compound, space group, case, expt., theory, remark, result
ordered Ga0.75Al0.25Se, P3m1, "I replacing Se (site 5 of 8), 1-in-24 replacement", -, r2SCAN+D3(BJ), -, calculated widest DOS gap near the Fermi level E_F 1.348 eV; calculated occupied-unoccupied gap 0.000 eV
ordered MnP0.5As0.5, Pmn21, -, -, DFT-PBEsol, -, DOS within ~0.2 eV of E_F 0.544 states/eV per atom; spin polarization near E_F -51.15 %; Voigt–Reuss–Hill shear modulus 114.9 GPa; Young's modulus (Voigt–Reuss–Hill average) 283.2 GPa; largest local magnetic moment (spin contribution) 1.564 Bohr magnetons; Poisson's ratio ν_H in the Hill approximation 0.232
Au2Al, Cmc21, -, -, DFT (r2SCAN), -, volume 17.2 Å³/atom
W3NbS4Te4, Pm, "Sc replacing W (next to 1 S), 1-in-6 replacement", -, PBEsol+DMFT, -, largest local d moment surviving at long times in the paramagnet 0.149 Bohr magnetons; largest instantaneous d-shell magnetic moment 1.696 Bohr magnetons
LiGeBiTe3 (11-20) surface, P3m1, 8.5-Å-thick slab, -, DFT (r2SCAN), -, surface energy σ 0.24 J/m2
Zn3S2Se, P31m, -, -, DFT-PBEsol, -, volume 20.2 Å³/atom
AlMn5Nb4, P4/mmm, -, -, PBEsol+DMFT, -, largest local d moment surviving at long times in the paramagnet 0.716 Bohr magnetons; largest instantaneous d-shell magnetic moment 2.017 Bohr magnetons; quasiparticle mass renormalisation 1.535
Hf2CrB6, P6/mmm, "(10-10) surface, 13.8 Å film", -, DFT-PBEsol, -, surface energy σ 3.29 J/m2
Sn2AuPtSr (1 0 0) surface, P4/nmm, 9.4-Å-thick slab, -, BLYP, doubtful: it includes the strain energy of another functional's geometry, surface energy σ 0.43 J/m2
Zr3Sn2Se8, C2/m, -, -, HISS, -, m_e* 0.43 m_e
AlDyO3, Pnma, -, "ordered moment = 9.2 μB (orthorhombic perovskite, for Dy)", hybrid DFT (HSE06), -, largest local magnetic moment (spin contribution) 4.929 Bohr magnetons
ordered In0.25Ga0.75As0.25Sb0.75, Pmm2, "neutral Ga vacancy (site 2 of 3), 32-atom cell, chemical potentials of the pure elements", -, DFT (LDA), doubtful: it includes the strain energy of another functional's geometry, formation enthalpy 2.09 eV
AlGa2As3, P3m1, "neutral Ga vacancy (site 1 of 4), periodic cell with 36 atoms", -, hybrid DFT (HSE06), "doubtful: a hybrid seldom loses a moment, so this one has probably kept a false state from its start", calculated widest DOS gap near the Fermi level E_F 0.812 eV; calculated occupied-unoccupied gap 0.000 eV; net spin magnetic moment per cell 0.000 Bohr magnetons; largest local magnetic moment (spin contribution) 0.001 Bohr magnetons
Sn2Al3RuSc3, P-62m, -, -, SevenNet-l3i5 (machine-learned potential), -, compression modulus 87 GPa
Cs5F4Cl, C2/m, -, -, DFT-PBEsol, -, compression modulus 19 GPa
Hf3Ge, P1, -, -, DFT-PBEsol, -, DOS within ~0.4 eV of E_F 0.860 states/eV per atom
PrNaO2 (0 0 1) surface, I41/amd, 5.4-Å-thick slab, -, TASK, -, net magnetic moment μ 0.50 Bohr magnetons per atom
blue gold (In2Au), -, -, -, optB88-vdW, -, DOS within ~0.4 eV of E_F 0.342 states/eV per atom
FeTaZr2 (1 1 0) surface, P4mm, 4.4-Å-thick slab, -, DFT (LDA), -, net magnetic moment μ 0.00 Bohr magnetons per atom
Bi2Se2Te, R3m, "atomically thin sheet, thickness 1 layer", -, HSE06+D3, doubtful, CBM depth below vacuum 4.39 eV
InLiFr2Cl6, Fm-3m, "neutral Li vacancy, periodic cell with 40 atoms", -, hybrid DFT (HSE06), -, calculated widest DOS gap near the Fermi level E_F 4.352 eV; calculated occupied-unoccupied gap 0.000 eV; largest local magnetic moment (spin contribution) 0.055 Bohr magnetons
ordered MoS0.5Se1.5, Pmm2, "Cr replacing Mo (site 3 of 4), 1-in-8 replacement", -, hybrid DFT (HSE06), doubtful: it includes the strain energy of another functional's geometry, substitution energy 2.14 eV
ordered ZrTa0.5Nb1.5N3, Pm, "C replacing N (next to 3 Nb and 3 Zr), 1-in-12 replacement", -, DFT (r2SCAN), -, substitution energy 1.54 eV
NiAs-type MgTe, -, "vanadium replacing Mg, 1-in-36 replacement", -, PET-OMat-S (machine-learned potential), -, substitution energy 1.39 eV